Computed values

Compound, Space group, Case, Functional, Result
Cd2SeS, P-4m2, -, r2SCAN+rVV10 and r2SCAN, stiffness coefficient c11 84.5 GPa; stiffness coefficient c12 38.2 GPa; stiffness coefficient c13 53.0 GPa; stiffness coefficient c33 69.1 GPa; stiffness coefficient c44 22.3 GPa; stiffness coefficient c66 8.2 GPa
rhombohedral NaBa3TaO6, "R-3c, #167", -, r2SCAN meta-GGA, ΔEf -2.99 eV per atom
cubic Mg6HfO8, "Fm-3m, #225", mobile holes (h⁺), r2SCAN with spin–orbit coupling, Seebeck coefficient α for a doping density of 1e+18/cm³ at room temperature 784 μV K⁻¹; Seebeck coefficient α for a doping density of 1e+19/cm³ at room temperature 586 μV K⁻¹; Seebeck coefficient α for a doping density of 1e+20/cm³ at room temperature 388 μV K⁻¹; Seebeck coefficient α for a doping density of 1e+21/cm³ at room temperature 188 μV K⁻¹
scheelite-type scandium vanadate, "I41/a, #88", at 600 K, r2SCAN meta-GGA, percentage ratio of third-order to harmonic forces under classical thermal sampling 20; percent 4-phonon contribution to τ⁻¹ of heat-carrying phonons 9; Wigner coherence term as a percentage of total κL 31